Calculated properties

r2SCAN+DMFT at 600 K with a fixed double counting, paramagnetic gives Ti4ZnGa5 (P4/m) (double counting: fixed, bands: r2scan, kelvin: 600) a DMFT-calculated electronic gap of the paramagnet of 0.0 eV, a DMFT quasiparticle mass enhancement m*/mb of 1.19, a coefficient of the T-linear electronic heat capacity per formula unit in DMFT of 12.0 mJ/(mol K²), a long-lived local magnetic moment (DMFT) of 0.14 μB and an instantaneous on-site magnetic moment m_inst (DMFT) of 1.599 μB.
r2SCAN meta-GGA gives the (100) facet of TiZr3O8 (I-42m) a surface energy γ of 1.51 J/m^2.
r2SCAN+DMFT at 600 K with U = 8.2 eV, paramagnetic predicts that Ba10Cu5O17 (Immm) (u: 8.2, double counting: following, bands: r2scan, kelvin: 600) has a DMFT-calculated electronic gap of the paramagnet of 0.0 eV, a DMFT quasiparticle mass enhancement m*/mb of 1.19, a coefficient of the T-linear electronic heat capacity per formula unit in DMFT of 10.8 mJ/(mol K²), a largest persistent on-site moment along one axis in the paramagnetic DMFT solution of 0.12 μB and a maximum instantaneous local moment along a single axis (DMFT) of 0.941 μB.
r2SCAN meta-GGA gives the (211) surface of KMgH3 (Pm-3m) a surface energy γ of 0.54 J/m^2.
r2SCAN meta-GGA predicts that LiScSe2 (R-3m) has a modulus of elasticity in shear of 33 GPa and a Young's modulus (Y) of 80 GPa.
r2SCAN meta-GGA predicts that BeNaP (P6_3/mmc) has a modulus of elasticity in shear of 43 GPa and a Young's modulus (Y) of 103 GPa.
the RPA on the bulk modulus (on r2SCAN's orbitals) gives Zr4BN3 (P63/mmc) a RPA bulk modulus of 233 GPa.
HSE06 hybrid DFT predicts that Y2La2BaO7 (Cmc2_1) has a theoretical minimum direct band gap of 5.83 eV, a ρ of 5.92 g/cc and a ΔE vs. competing phases of 18 meV per atom.
r2SCAN+rVV10 predicts that the (102) facet of BeMgTe2 (I-42d) has a surface energy γ of 0.48 J/m^2.
diffusion Monte Carlo on cohesion (with LDA's fixed nodes, against r2SCAN) predicts that CaAlSiH (P3m1) has a cohesive energy correction ΔE_coh from diffusion quantum Monte Carlo of -0.11 eV per atom.
r2SCAN meta-GGA gives YSb3Te6 (P2_1/m) a heat of formation of -0.49 eV per atom.
r2SCAN meta-GGA predicts that the (100) facet of Fe11ReY (Imm2) has a surface energy γ of 2.21 J/m^2.
r2SCAN meta-GGA predicts that the (001) surface of Ta3O8 (Pmma) has an E_vac − EF of 7.18 eV.
the RPA on a second structure type (on r2SCAN's orbitals) predicts that half-Heusler LiInSn (F-43m) has a random phase approximation (RPA) energy difference, ZrBeSi prototype minus this structure of 75 meV per atom and an absolute RPA energy difference relative to the ZrBeSi-type structure of 75 meV per atom.
G0W0 with spin-orbit coupling predicts that La2CaS4 (I-42d) has a theoretical band-gap energy of 3.56 eV. When La2CaS4 (Th3P4 type, I-43d) is measured, the band gap is 2.7 eV (powder).
r2SCAN+rVV10 gives SrC4H4O6·H2O (P21) a modulus of elasticity in shear of 18 GPa and a Young's modulus (Y) of 45 GPa.
r2SCAN+U predicts that Cu2Mg(PO4)2 (P1) has a ρ of 3.99 g/cc and a ΔE vs. competing phases of 0 meV per atom.
r2SCAN meta-GGA gives the (100) surface of half-Heusler ZrNiSn (F-43m) (no spin) a surface energy γ of 1.97 J/m^2.
HSE06 hybrid DFT gives BaCaPb (Pnma) a theoretical band-gap energy of 0.59 eV.
r2SCAN meta-GGA predicts that MgGeTeO6 (P-31c) has a theoretical band-gap energy of 3.54 eV.
G0W0@r2SCAN, before the exciton predicts that wurtzite-derived WZn3N4 has a theoretical Eg (G0W0, no excitonic correction) of 3.77 eV.
r2SCAN meta-GGA predicts that PdRhLa3 (P2_1/c) has a V/N of 28.5 A^3/atom.
r2SCAN meta-GGA predicts that MgLiAs (P4/nmm) has a magnetic moment per atom of 0.00 Bohr magnetons per atom.
PBEsol+DMFT at 600 K with a fixed double counting gives PtNiMn2Sb2 (R3m) a magnetic-ion contribution to the states at the poorer edge of the DMFT gap (0 if there is no gap or a wide band sets it) of 0.00 %.
r2SCAN+rVV10 gives cubic K2TeBr6 a heat of formation of -1.13 eV per atom.
HSE06 hybrid DFT predicts that HgSbP (I212121) has a theoretical band-gap energy of 0.00 eV.
PET-MAD, by classical dynamics predicts that Li3BP2O8 (P-1) (element: Li, temperature: 600, vacancies: 2) (remark: perhaps an upper limit) has a base-10 logarithm of the lithium tracer diffusivity D* (or its upper bound) at 600 K and 2% vacancies on the Li sublattice, by MD using a universal MLIP of -6.80 cm²/s.
r2SCAN meta-GGA gives Ga6Ca5O14 (Cmc2_1) a ρ of 4.13 g/cc, a ΔE vs. competing phases of 2 meV per atom and a cohesive energy Ec of 5.28 eV per atom.
r2SCAN+rVV10 gives stannite Cu2HgSiTe4 (I-42m) a bulk modulus of 57 GPa.
r2SCAN meta-GGA predicts that the (02-21) facet of Ga3Mn2 (P-3m1) has an E_vac − EF of 4.19 eV.
HSE06 hybrid DFT gives RhScTe (F-43m) a theoretical minimum direct band gap of 1.07 eV.
r2SCAN meta-GGA gives the (20-1) surface of Lu4Zr3O12 (P-1) a surface energy γ of 1.25 J/m^2.